## CaF2 (Fm-3m), +3% isotropic strain within the (001) plane
DFT (PBEsol) results
lowest zone-center optical phonon frequency (negative if imaginary): 221.6 cm^-1
κl,avg (300 K): 5.207 W/(m K)
in-plane (⊥ c) lattice thermal conductivity at 300 K: 5.295 W/(m K)
κL along the c axis at 300 K: 5.032 W/(m K)
κl,avg (300 K, no isotope scattering): 5.220 W/(m K)
observed: unstrained CaF2 (Fm-3m): thermal conductivity 9.71 W/(m K) (298 K); unstrained CaF2 (cubic, Fm-3m): thermal conductivity 9.71 W/(m K) (single crystal, 309 K)